We ran rev-vdW-DF2 on Ti(CH3NCH2)(ads) on the mixed Si–Ti termination of C54-TiSi2(131) (unit cell edges a < b < c) and found that its longest C-N bond length in the adsorbate is 1.48 angstrom.
When Mo((CH3)3CN)2(N(CH3)2)2 adsorbed on Mo/Si-terminated tetragonal MoSi2(110) is calculated with rev-vdW-DF2, the longest C-N bond length in the adsorbate is 1.50 angstrom and the length of the C–H bond in the adsorbed state is 1.16 angstrom.
When AlH2(Me-amd) adsorbed on Al-terminated θ-CuAl2(001) (Me-amd: N,N'-dimethylacetamidinate) is calculated with rev-vdW-DF2, the longest C-N bond length in the adsorbate is 1.53 angstrom, the d(C–C) in the adsorbate is 1.52 angstrom and the longest Al-H bond length in the adsorbate is 1.75 angstrom.
We ran rev-vdW-DF2 on OCHNCHCO/Cu(111) and found that its longest C-N bond length in the adsorbate is 1.38 angstrom.
We ran rev-vdW-DF2 on Al(Me-amd)(C2H5)2 surface species on Al/Ni-terminated NiAl(110) (Me-amd: N,N'-dimethylacetamidinate) and found that its longest C-N bond length in the adsorbate is 1.48 angstrom.
When Ta(N(CH3)2)5 adsorbed on N-terminated ε-TaN(10-11) is calculated with rev-vdW-DF2 (remark: some starts fell apart, so it may be short-lived), the longest C-N bond length in the adsorbate is 1.48 angstrom and the longest C-H bond length in the adsorbate is 1.17 angstrom.